tetragonal BaTiO3, Rh_Ti center, at the chemical-potential limit giving the lowest formation energy, Δμ(Rh) = -0.9 eV, Δμ(Ti) = -8.58 eV (elemental references); r²SCAN with HSE06 band edges (remark: the perfect host is probably unstable at 0 K; the defect may not keep this charge in a larger cell; not checked against measurements); defect formation energy ΔHD,q (q = -3, EF = EV) 8.22 eV
Si2ON2 (Cmc21), interstitial W, in the growth that favours it most, with chemical potentials relative to the elements of 0 eV for W; r²SCAN with HSE06 band edges (remark: a lower state may be missing; not checked against measurements); defect formation energy ΔHD,q (q = +1, EF = EV) 4.68 eV; defect formation energy ΔHD,q (q = 0, EF = EV) 7.81 eV; defect formation energy ΔHD,q (q = -1, EF = EV) 12.04 eV; defect formation energy ΔHD,q (q = -2, EF = EV) 17.42 eV; E_form (EF at midgap) 7.81 eV
3C-SiC (F-43m), vanadium (V, which isn't a vacancy) on Si's site, in the growth that favours it most, with chemical potentials relative to the elements of -1.21 eV for V and -0.59 eV for Si; r²SCAN with HSE06 band edges (remark: not checked against measurements); defect formation energy ΔHD,q (q = +1, EF = EV) 1.14 eV; defect formation energy ΔHD,q (q = -1, EF = EV) 5.05 eV; E_form (EF at midgap) 2.25 eV
monoclinic HfO2 (P21/c), interstitial Si, in the growth that favours it most, with chemical potentials relative to the elements of 0 eV for Si; r²SCAN with HSE06 band edges (remark: a lower state may be missing; not checked against measurements); defect formation energy ΔHD,q (q = +2, EF = EV) -3.58 eV; defect formation energy ΔHD,q (q = +1, EF = EV) 1.53 eV; defect formation energy ΔHD,q (q = 0, EF = EV) 5.56 eV
zinc-blende InAs (F-43m), interstitial H, in the growth that favours it most, with chemical potentials relative to the elements of -0.71 eV for H; r²SCAN+rVV10 with HSE06 band edges (remark: not checked against measurements); defect formation energy ΔHD,q (q = +1, EF = EV) 1.21 eV; E_form (EF at midgap) 1.42 eV
hafnon (HfSiO4), H_O center, at the chemical-potential limit giving the lowest formation energy, Δμ(H) = -0.71 eV, Δμ(O) = -4.65 eV (elemental references); r²SCAN with HSE06 band edges (remark: not checked against measurements); defect formation energy ΔHD,q (q = +1, EF = EV) -2.54 eV; defect formation energy ΔHD,q (q = 0, EF = EV) 3.36 eV; defect formation energy ΔHD,q (q = -1, EF = EV) 8.55 eV; E_form (EF at midgap) 1.08 eV
LiNbO3-type LiTaO3, As_Li center, at the chemical-potential limit giving the lowest formation energy, Δμ(As) = 0 eV, Δμ(Li) = -2.81 eV (elemental references); r²SCAN with HSE06 band edges (remark: not checked against measurements); defect formation energy ΔHD,q (q = +4, EF = EV) -10.66 eV; defect formation energy ΔHD,q (q = +3, EF = EV) -7.15 eV; defect formation energy ΔHD,q (q = +2, EF = EV) -4.82 eV; E_form (EF at midgap) 0.21 eV
ZnInGaO4 (R3m), P_O center, Wyckoff 3a site with 3 Ga neighbours, mean distance 1.91 Å, under the most favourable growth conditions, Δμ_P = -1.35 eV and Δμ_O = -3.07 eV relative to the elemental phases; r²SCAN with HSE06 band edges (remark: an unsure finite-size correction; not checked against measurements); defect formation energy ΔHD,q (q = +4, EF = EV) -4.10 eV
wurtzite CdSe, Ag_Cd center, at the chemical-potential limit giving the lowest formation energy, Δμ(Ag) = -0.16 eV, Δμ(Cd) = -1.4 eV (elemental references); r²SCAN+rVV10 with HSE06 band edges + a polaron self-interaction correction (remark: not checked against measurements); defect formation energy ΔHD,q (q = 0, EF = EV) 0.85 eV
ordered Hf0.5Zr0.5O2 (Cmmm), P_O center, at the 4g position coordinated by 1 Hf and 2 Zr atoms, mean bond length 2.10 Å, optimal growth conditions for incorporation, with P and O chemical potentials of 0 and -3.99 eV referenced to the pure elements; r²SCAN with HSE06 band edges (remark: the host itself is unstable; the chemical potentials are unsure; not checked against measurements); defect formation energy ΔHD,q (q = +4, EF = EV) -8.29 eV; defect formation energy ΔHD,q (q = +3, EF = EV) -5.57 eV; defect formation energy ΔHD,q (q = +1, EF = EV) 1.03 eV; defect formation energy ΔHD,q (q = 0, EF = EV) 4.22 eV; defect formation energy ΔHD,q (q = -1, EF = EV) 6.97 eV
normal spinel MgAl2O4, Cl_i center, dopant-favourable growth limit, μ_Cl − μ_Cl(elemental) = -1.2 eV; r²SCAN with HSE06 band edges (remark: a lower state may be missing; not converged with the cell's size; the guest may have taken a host atom's site; not checked against measurements); defect formation energy ΔHD,q (q = 0, EF = EV) 7.52 eV; defect formation energy ΔHD,q (q = -1, EF = EV) 11.32 eV; E_form (EF at midgap) 7.52 eV
zinc blende ZnSe, Ni_i center, dopant-favourable growth limit, μ_Ni − μ_Ni(elemental) = 0 eV; r²SCAN with HSE06 band edges (remark: a lower state may be missing; the defect may not keep this charge in a larger cell; an unsure finite-size correction; not checked against measurements); defect formation energy ΔHD,q (q = +3, EF = EV) 1.24 eV
hexagonal La2O3 (P-3m1), W_i center, dopant-favourable growth limit, μ_W − μ_W(elemental) = 0 eV; r²SCAN with HSE06 band edges (remark: a lower state may be missing; an unsure finite-size correction; not checked against measurements); defect formation energy ΔHD,q (q = +6, EF = EV) -11.62 eV; defect formation energy ΔHD,q (q = +5, EF = EV) -9.13 eV; defect formation energy ΔHD,q (q = +4, EF = EV) -6.98 eV; E_form (EF at midgap) 3.59 eV
wurtzite GaN, Zn_Ga center, at the chemical-potential limit giving the lowest formation energy, Δμ(Zn) = 0 eV, Δμ(Ga) = -0.27 eV (elemental references); r²SCAN with HSE06 band edges + a polaron self-interaction correction (remark: not checked against measurements); defect formation energy ΔHD,q (q = 0, EF = EV) 2.57 eV
2H-MoTe2 (P63/mmc), C_i center, dopant-favourable growth limit, μ_C − μ_C(elemental) = 0 eV; r²SCAN+rVV10 with HSE06 band edges (remark: a lower state may be missing; not checked against measurements); defect formation energy ΔHD,q (q = +2, EF = EV) 1.99 eV; defect formation energy ΔHD,q (q = +1, EF = EV) 2.33 eV; defect formation energy ΔHD,q (q = 0, EF = EV) 2.69 eV; defect formation energy ΔHD,q (q = -1, EF = EV) 4.02 eV; E_form (EF at midgap) 2.69 eV
CuAu-ordered Ga0.5Al0.5As, Zn_Al center, atomically ordered alloy, growth limit most favourable to defect formation, zinc and aluminum chemical potentials of -0.22 and -1.03 eV, respectively, measured from the elements; r²SCAN with HSE06 band edges + a hydrogenic model with r²SCAN's band mass (remark: not checked against measurements); defect formation energy ΔHD,q (q = 0, EF = EV) 0.78 eV
zinc-blende InP (F-43m), interstitial Si, in the growth that favours it most, with chemical potentials relative to the elements of 0 eV for Si; r²SCAN+rVV10 with HSE06 band edges (remark: a lower state may be missing; the defect may not keep this charge in a larger cell; not checked against measurements); defect formation energy ΔHD,q (q = -1, EF = EV) 6.15 eV
C (Fd-3m), Pb_C center, at the chemical-potential limit giving the lowest formation energy, Δμ(Pb) = 0 eV, Δμ(C) = 0.12 eV (elemental references); r²SCAN with HSE06 band edges (remark: not converged with the cell's size; not checked against measurements); defect formation energy ΔHD,q (q = +1, EF = EV) 17.00 eV; defect formation energy ΔHD,q (q = 0, EF = EV) 17.56 eV; E_form (EF at midgap) 17.56 eV
rutile (TiO2), In_Ti center, at the chemical-potential limit giving the lowest formation energy, Δμ(In) = -3.01 eV, Δμ(Ti) = -7.76 eV (elemental references); r²SCAN with HSE06 band edges + a polaron self-interaction correction (remark: not checked against measurements); defect formation energy ΔHD,q (q = 0, EF = EV) 2.35 eV
3R-MoS2 (R3m), Sn_S center, Wyckoff 3a site with 3 Mo neighbours, mean distance 2.40 Å, under the most favourable growth conditions, Δμ_Sn = 0 eV and Δμ_S = -1.49 eV relative to the elemental phases; r²SCAN+rVV10 with HSE06 band edges (remark: not converged with the cell's size; the defect may not keep this charge in a larger cell; not checked against measurements); defect formation energy ΔHD,q (q = +2, EF = EV) 1.85 eV
diamond cubic Si (Fd-3m), Rh on Si's site, in the growth that favours it most, with chemical potentials relative to the elements of -1.72 eV for Rh and 0 eV for Si; r²SCAN with HSE06 band edges (remark: not checked against measurements); defect formation energy ΔHD,q (q = +1, EF = EV) 1.69 eV; defect formation energy ΔHD,q (q = 0, EF = EV) 2.31 eV; E_form (EF at midgap) 2.26 eV
cubic CaF2, N_i center, μi = μi(pure element) for every species; HSE06 hybrid DFT (remark: a lower state may be missing; the guest may have taken a host atom's site; not checked against measurements); defect formation energy ΔHD,q (q = -3, EF = EV) 26.44 eV
rutile MgF2 (P42/mnm), S_F center, at the chemical-potential limit giving the lowest formation energy, Δμ(S) = 0 eV, Δμ(F) = -4.09 eV (elemental references); r²SCAN with HSE06 band edges (remark: an unsure finite-size correction; not checked against measurements); defect formation energy ΔHD,q (q = +4, EF = EV) -5.61 eV; defect formation energy ΔHD,q (q = +3, EF = EV) -4.83 eV; defect formation energy ΔHD,q (q = +2, EF = EV) -2.42 eV
corundum (Al2O3), Ar_i center, μi = μi(pure element) for every species; HSE06 hybrid DFT (remark: a lower state may be missing; the guest may have taken a host atom's site; not checked against measurements); defect formation energy ΔHD,q (q = +2, EF = EV) 7.54 eV